DFT-HSE06 run on beta-Ga2O3 (C2/m), Na on Ga's site, octahedral Ga site, charge -2 finished: dNN(Na–O) = 2.13 angstrom, spring constant for stretching between sodium and the closest oxygen atom = 4.3 eV/Å², sodium–oxygen separation for the 2nd to 3rd closest neighbouring oxygen atoms = 2.20 angstrom, radial force constant kr between Na and each of the 2nd to 3rd closest neighbouring O atoms = 3.0 eV/Å², Na–O distance (4th nearest O atom) = 2.23 angstrom, Na–O stretching force constant for the 4th nearest O atom = 2.4 eV/Å²